| formula | space group | system | method | remark | result |
|---|---|---|---|---|---|
| H₂(ads) → 2 H(ads) on Al-terminated RuAl(100), I precoverage 5.6 nm⁻² | - | supercell area of 1.07 nm² | rev-vdW-DF2 | this method missed its lab check on clean surfaces' barriers | activation barrier for the back reaction starting from separately adsorbed products 1.26 eV; energy of the activated complex relative to the reactant in the gas phase 0.85 eV; ΔETS relative to the clean surface (gas-phase reference for both) 0.04 eV |
| α-cristobalite SiO2(101) with 2.4 OSiMe3 and 2.4 OH per nm² | - | Si atom (in Cl2Si; bonded to 2 Cl, and to C and Si of the surface) of reacted SiCl2 (turned into CH3Cl2Si (with CH3 from the slab, on Si)), coverage 0.61 per nm² | r2SCAN ΔSCF on r2SCAN+rVV10 geometries | not checked against measurements; one of several forms of this termination; other products may be lower | Si 2p3/2 chemical shift referenced to the silicon atom bonded to 2 Cl in the free SiCl₂ molecule -2.79 eV; initial-state contribution to the Si 2p3/2 core-level shift relative to Si bonded to 2 Cl in gas-phase SiCl₂ -1.25 eV; screening term in ΔEB(Si 2p3/2) relative to Si bound to 2 Cl in SiCl₂(g) -1.54 eV |
| InGaZnO₄ | P2/m | Ga_{Zn}-V_{In} pair, with an ordered cation distribution, In sublattice site surrounded by 6 O at 2.19 Å on average, net spin moment 2 μB when the charge is +2 and 1 μB when it is +1 | r2SCAN + one-dimensional multiphonon theory with HSE06 coupling | the same atoms are lower as another defect; one charge would lose its carrier to a band; from an extrapolated curve; other routes probably dominate; such values missed their lab check badly, and real capture can be far faster | σn (direct multiphonon, 300 K, q = +2) 6.6e-20 cm² |
| vitreous GeSe₂ | - | one CH4 molecule | r2SCAN+rVV10 | not checked against measurements; a learned potential made the glass; in some cells the gas only turns or shifts at the saddle, or the barrier is only a lower bound for its path, or a lower path may be missing, or counted from a lower form of the glass | median diffusion activation energy ED (5 cells, maximum along the most favourable pathway through the glass, measured from the most stable site) 1.07 eV; E_diff incl. ZPE (top of easiest path through the glass vs. lowest site, median of 5 cells) 1.09 eV |
| hydroxylated wurtzite ZnO(0001), with 5.6 bridging OH per nm² | - | Cl atom (in AlCl2; bonded to Al, and to Zn of the surface) of reacted AlCl3 (split into AlCl2 (on O and Zn) and Cl (on Zn)), coverage 0.92 per nm² | HSE06 ΔSCF on r2SCAN+rVV10 geometries | not checked against measurements; the slab has an unscreened polarization field; other products may be lower | Cl 2p3/2 core-level shift (CLS) from the line of Cl bound to Al in gas-phase AlCl₃ -3.66 eV |
| wurtzite AlN | - | Li_{Al}-Y_{Al} pair, energetically preferred configuration in each charge state | r2SCAN meta-GGA | not checked against measurements | lowest principal value of the elastic dipole tensor for q = -2, EF = E_VBM (positive = expansive) 0.0 eV; elastic dipole tensor, middle principal component, q = -2, EF at VBM, positive if the defect expands the lattice 32.4 eV; most positive principal value of the elastic dipole tensor for charge state -2, Fermi level pinned at the VBM (positive for an expansive defect) 33.6 eV |
| H–Si(110) (one Si–H bond per top-layer atom) | - | C atom (in C5H3F6O2; bonded to H and 2 C) of reacted hexafluoroacetylacetone (enol) (turned into C5H3F6O2 (with H from the slab, on Si)), coverage = 0.80/nm2 | r2SCAN on r2SCAN+rVV10 geometries | other products may be lower | Q_Bader of C (ground state) 0.06 e; final-state Bader charge of C, including the core-hole charge -1.21 e; number of electrons gained by the adsorbate on core-hole formation from Bader analysis, which overestimates the charge transfer 0.11 |
| Au | Fm3̄m | interstitial He at the 1/2⟨110⟩ 60° dislocation, dislocation with b = 1/2⟨110⟩ lying along ⟨110⟩ in the (111) slip plane, defect–image distance 8.7 Å along the line | DFT (PBEsol) | the same calculation in r2SCAN missed its lab check in other metals | binding energy to the dislocation (positive = attractive) 1.11 eV |
| [Ba(C₃H₃O₄)(H₂O)₈]⁺ in aqueous solution | - | capped square antiprismatic, singlet, ligand bound by 1 carboxyl O, protonated at carboxyl O; ligand, in any protonation state: malonate | ωB97M-V/SMD//B3LYP-D4 with 12 explicit outer waters | - | total intrinsic atomic orbital (IAO) charge on the outer waters 0.30 e |
| monoclinic ZrO₂ | - | Ge_{Zr}-Mg_{Zr} pair, charge -1, spin 1/2, about C1 symmetry, nucleus: Mg with 6 O at 2.07 to 2.32 Å, part of the defect, 2.91 Å from the atom with the most spin | DD-PBE0 on HSE06 geometries | this charge is never the stable one; the isotropic part lacks core polarization | ²⁵Mg Fermi contact term a_iso 0.21 MHz; b(²⁵Mg) = (A∥ − a)/2 -0.17 MHz |
| shorted FeCAP made of (001)-oriented Pca21 Hf₀.₅Zr₀.₅O₂ and (111)-oriented, tantalum-terminated TaN electrodes | - | 8 cation planes thick, ordered alloy, rock-salt TaN strained to fit the film, abrupt single-domain model, polarization counted from cubic fluorite, with 1/2 O added for each outermost cation at its top interface | PBEsol on r2SCAN+rVV10 geometries | not checked against measurements; an electrode reconstructed | Δ[(φn,top + φn,bottom)/2] between polarization states (up − down) -0.15 eV; areal energy difference ΔE/A (polarised up minus polarised down) 0.36 J m-2 |
| a-Ga-Zn-O (cation ratio Ga:Zn = 2:1) | - | Zn atom (bonded to 3 O; to 4 O without the defect; 2.42 Å from the defect) at interstitial H (charge -1; as a hydroxyl; nearest metals Ga at 2.3 Å, Zn at 2.4 Å, Ga at 2.5 Å, Ga at 2.5 Å and Zn at 2.7 Å) | r2SCAN meta-GGA | not checked against measurements; a learned potential made the glass; metals trap two of the electrons; includes a lasting rearrangement of the glass; without the cell's charged background, about 0.2 eV higher per unit of positive charge; with the core hole its sign may differ | initial-state Zn 1s core-level shift (CLS) from the mean Zn binding energy in the defect-free film 1.00 eV; Zn 1s binding energy shift in the initial-state approximation, relative to the same atom without the defect 1.59 eV |
| bare GaAs(110) | - | band of the antisymmetric C-H stretch of CH3 bonded to N (the higher in wavenumber of 2 such; 2 modes per cell) at the reacting site after the step SiMe3(NMe2) → SiMe3* + NMe2*, 1.4 nm² cell | r2SCAN+rVV10 | the product may have lower forms | intensity-weighted mean harmonic frequency 3058 cm-1; anharmonicity-corrected wavenumber (Morse model) 2927 cm-1; harmonic frequency ω of the deuterated analog (D for H) 2262 cm-1 |
| HfZrO₄ | Pc | V_{O}-V_{O} pair, first O site with 2 Hf and 1 Zr neighbours (average 2.11 Å), second O site with 2 Hf and 2 Zr neighbours (average 2.19 Å), total moment 0 μB in the +2 charge state and 1 μB in the +1 state | DD-r2SCAN | a lower electronic state was found; such values missed their lab check | lattice relaxation energy in charge state +2, starting from the relaxed structure of charge state +1 1.23 eV; Huang–Rhys factor in charge state +2, starting from the geometry of charge state +1 42; accepting-mode phonon energy ħΩ for charge state +2, along the +2/+1 configuration coordinate 24 meV; lattice relaxation energy in charge state +1, starting from the relaxed structure of charge state +2 1.24 eV; Huang–Rhys factor in charge state +1, starting from the geometry of charge state +2 42; accepting-mode phonon energy ħΩ for charge state +1, along the +2/+1 configuration coordinate 25 meV |
| the reaction SiFN(CH3)2* → N(CH3)2* + SiF* on Si-terminated Mo5Si3(110) | - | - | optB88-vdW//rev-vdW-DF2 | the same calculation in rev-vdW-DF2 missed its lab check | activation energy from the adsorbed reactant 1.03 eV |
| S interfacial diffusion along the coincidence boundary between Cu(111) and 3C-SiC(111) terminated by Si | - | near-coincidence 13:9 cell, rotated through 13.9°, SiC layer under -1.4% and -1.4% in-plane strain | RPBE | the same calculation in r2SCAN missed its lab check; an idealized interface; may depend on the cell's width | activation energy in the easiest direction minus the bulk value 0.61 eV; difference between grain-boundary and bulk activation energies plus segregation energy (lowest-barrier direction) -0.66 eV |
| gaseous GaMe2(SMe) | - | name: (methanethiolato)dimethylgallium | binary-encounter-Bethe (BEB) theory on G0W0 levels//ωB97X-D3(BJ) | not checked against measurements | total electron-impact ionization cross section at 70 eV 17.0 Å²; total electron-impact ionization cross section at 100 eV 16.3 Å²; total electron-impact ionization cross section at 200 eV 12.8 Å²; total electron-impact ionization cross section at 500 eV 7.62 Å²; total electron-impact ionization cross section at 1000 eV 4.69 Å² |
| HCOOH(ad) → HCOO(ad) + H(ad) on Cp/Mo(321) (Cp precoverage 2.4 × 10¹⁴ cm⁻²) | - | supercell area of 1.67 nm² | optB88-vdW//rev-vdW-DF2 | not checked against measurements; the layer has a lower arrangement that the search missed | ΔE of reaction with adsorbates at infinite separation -1.31 eV |
| monoclinic HfO2 | P21/c | N on O's site next to a vacancy of O, on the O site with 4 Hf neighbours at a mean 2.20 Å and the O site with 3 Hf neighbours at a mean 2.08 Å, net spin 1 μB at charge 0 and 0 μB at charge -1, in a metastable form at charge -1 | HSE06 hybrid DFT | such barriers missed their lab check, and real ones can be far lower | classical barrier for electron capture at charge state 0 (configuration-coordinate diagram) 0.02 eV; ΔEb for e⁻ capture (Marcus), initial charge state 0 0.01 eV |
| rutile SnO₂ | P4₂/mnm | Agᵢ center, lowest-energy state along the hop path | DFT (PBEsol) | not checked against measurements | charge-state +2 relaxation volume, Fermi level pinned to the valence band edge 14.5 Å³; trace of the relaxation volume tensor for q = +2, EF at the CBM 31.7 Å³ |
| a-Ga-Zn-O (cation ratio Ga:Zn = 1:1) | - | Ga atom (bonded to 3 O; to 4 O without the defect; 1.54 Å from the defect) at an O vacancy with one H 3.9 Å away (charge -1; as H on metal; the missing O was bonded to 3 Ga; the metals nearest to the vacant site are Ga at 1.3 Å, Ga at 1.5 Å, Zn at 1.8 Å, Zn at 3.2 Å and Zn at 3.3 Å) | LAK on r2SCAN geometries | such values missed their lab check; a learned potential made the glass; metals trap two of the electrons | gallium-71 quadrupolar coupling C_Q 10.7 MHz |
| scandium diffusing through bulk ruthenium | - | - | r2SCAN meta-GGA | this method missed its lab check | migration barrier of the Sc_Ru–V_Ru complex 2.33 eV |
| interstitial H in amorphous In2O3 (in cells of 150 atoms) | - | - | HISS | a learned potential made the glass; not checked against measurements; some of its traps are shallow in r2SCAN, and may ionise in a larger cell | std. dev. over samples of the +1/-1 transition energy level, most stable site for each charge 0.27 eV |
| a-In-Zn-O (cation ratio In:Zn = 1:2) | - | Zn atom (bonded to 4 O; 3.44 Å from the defect) at an O vacancy with one H 2.9 Å away (charge -1; as H on metal; the missing O was bonded to 4 Zn; the metals nearest to the vacant site are Zn at 1.5 Å, Zn at 1.6 Å, Zn at 1.8 Å, Zn at 2.3 Å and Zn at 3.2 Å) | LAK on r2SCAN geometries | such values missed their lab check; a learned potential made the glass; it may ionize in a larger cell; metals trap two of the electrons, and in HSE06 such forms are almost never as stable as charge +1 | electric quadrupole interaction constant C_Q(⁶⁷Zn) -6.4 MHz |